Calculated properties

## monoclinic zirconia, Se_O, charge -1, spin 1/2, on the O site with 3 Zr at a mean 2.09 Å, about C1 symmetry, nucleus: Zr with 7 O at 2.06 to 2.29 Å, 3.13 Å from the atom with the most spin
HSE06 results
remark: hardly checked against measurements for such a metal; much of the isotropic part may be the PAW potential's error; the isotropic part is numerically unsure by about 3 MHz; the orbital term is left out, and may be large; the isotropic part lacks core polarization
⁹¹Zr hyperfine interaction tensor eigenvalue closest to zero: 20.3 MHz
A(⁹¹Zr) principal value (middle in magnitude): 36.0 MHz
⁹¹Zr principal hyperfine coupling constant of largest magnitude: 43.5 MHz